According to r²SCAN, the low-temperature monoclinic barium bismuthate (010) surface in P2₁/c has a surface energy of 0.7 J/m². At the r²SCAN level, the Sc₅SbTe₄ (011̄2) surface in R3̄m shows an adsorption energy of whole NH3 in r2SCAN of -1.19 eV. At the r2SCAN+rVV10 level, the AlCdCuTe₃ (201) surface in C222₁ shows a surface energy of 0.5 J/m². At the r2SCAN+rVV10 level, Sn₁₂FePb₃Te₁₆ in R3m shows a density of 6.81 g/cm³, an energy above competing phases of 29 meV/atom, a cohesive energy of 3.28 eV/atom and a states at Fermi level of 0.00 per eV per atom. According to r²SCAN, Rh₂YSi₂ in I4/mmm has a formation energy of -1.2 eV per atom. At the HSE06 level, Ba₂ZnP₂O₈ in C2/m shows a bulk modulus in HSE06 of 63 GPa, a shear modulus in HSE06 of 23 GPa and a Young's modulus in HSE06 of 62 GPa. According to r²SCAN, the (102) surface of GdCuSb2 in P4/nmm has a surface energy of 0.7 J/m². At the r²SCAN level, Ni₉Sr₂Ge in Cmmm (remark: the magnetic order is undecided) shows a net magnetic moment of 0.2 μB per atom. According to r²SCAN, the NiFeSi (210) surface in Pnma has a surface energy of 1.9 J/m². At the HSE06 level, Cr₂MnSe₄ in C2/m shows a calculated least direct gap of 1.27 eV and a calculated band gap with spin-orbit coupling of 1.25 eV. At the r²SCAN level, Ir₇AgN₁₆ in P1 shows a volume of 9 Å³ per atom. At the r2SCAN+rVV10 level, the (010) surface of GaAl4Sb5 in Imm2 shows a semilocal electron affinity of 3.68 eV and a semilocal ionisation energy of 4.93 eV.